{"formula": "La6MoO12", "sg": "R-3", "xc": "AMSET without the carriers' screening of phonons (r2SCAN's bands fitted to HSE06's, with spin-orbit coupling)", "fraction of electron scattering due to polar phonons in the pure crystal at 900 K [%]": 45, "best-to-worst-axis S²σ ratio at 900 K from AMSET, at the electron concentration that maximizes the best-axis S²σ": 1.4, "AMSET power factor at 900 K and optimal electron doping along the most favourable axis [μW/(cm K²)]": 0.3, "electrical conductivity at an electron concentration of 10¹⁹ cm⁻³ and 900 K (AMSET) [S/cm]": 0.00, "AMSET-calculated mobility at 900 K for an electron concentration of 10¹⁹ cm⁻³ [cm² V⁻¹ s⁻¹]": 0.0}